{"compound": "MgH2O2", "system": "Li substitutional on Mg in a sheet, on 1 of 7 sublattice sites", "method": "WC", "WF [eV]": 4.40}